TiGe2O6 in C222
functional: PBEsol
volume: 17.7 Å³/atom

hafnium vanadium selenide HfVSe4 in Cmmm
functional: PET-OMat-S (machine-learned potential)
energy of formation: -0.83 eV/atom

RbLiTa2O6 in Amm2, -3% biaxial strain in the (001) plane
functional: revPBE
mean electron mass: 0.55 m_e

Li6SiMoO8 in Pm, -1.5% biaxial strain in the (001) plane
functional: PBE
remark: doubtful
hole mass (harmonic mean over directions): 5.438 m_e

ordered ScHf2.5Zr0.5N in Amm2, -2.25% biaxial strain in the (100) plane
functional: PBEsol
longest distance from Hf to its first shell of neighbours: 2.392 Å
strain normal to the (100) plane: 1.641 %

yttrium scandium aluminum nitride YSc3Al4N8 in R-3m
functional: PBE
volume: 10.4 Å³/atom

TiSnS2Se2 in P3m1
functional: r2SCAN+D3(BJ)
energy of formation: -0.95 eV/atom

Sc4IrCuZn2 intermetallic in R-3m
functional: r2SCAN+SOC
remark: doubtful: it includes the strain energy of another functional's geometry
energy of formation: -0.59 eV/atom

hafnium titanium niobium nitride Hf2TiNbN4 in Pmn21
functional: rSCAN
density of states within about 0.4 eV of the Fermi level: 0.342 states/eV per atom

ordered Ge2.5Si0.5N4 in R-3m, -1.2% uniaxial strain along [1-100]
functional: HSE06@PBE
calculated smallest direct gap: 3.328 eV

ordered Zr0.5Ti0.5N in P-6m2
functional: PBEsol
density of states within about 0.2 eV of the Fermi level: 0.272 states/eV per atom
mean Fermi velocity: 4.276 10⁵ m/s
Drude plasma energy (mean over directions): 4.449 eV
Drude plasma energy (in the basal plane): 3.480 eV
Drude plasma energy (along c): 5.929 eV
resistivity times mean free path, ρλ (mean over directions): 14.15 10⁻¹⁶ Ω m²

CdCu3SnSiO8 in R3m
functional: PBEsol
remark: without LO-TO splitting
top optical phonon: 962 cm-1

In4Ga2PSb5 in P3m1
functional: PET-OMAD-S (machine-learned potential)
remark: without LO-TO splitting
top optical phonon: 319 cm-1

TaWMo intermetallic in Fmm2, +1.5% biaxial strain in the (001) plane
functional: PBE
lattice constant a: 3.259 Å
lattice constant b: 4.657 Å
lattice constant c: 13.37 Å
density: 15.08 g/cm³
mean distance to the nearest neighbour: 2.731 Å
shortest distance from W to its first shell of neighbours: 2.705 Å

BeGeAs2 in R3m
functional: LDA
remark: doubtful
elastic constant C44: 48.57 GPa

Ni3GeSi2 in Pm, +2% uniaxial strain along [001], other dimensions held
functional: PBEsol
density of states within about 0.4 eV of the Fermi level: 0.320 states/eV per atom
energy relative to the unstrained cell: 4.200 meV/atom
uniaxial stress, positive in tension: 5.409 GPa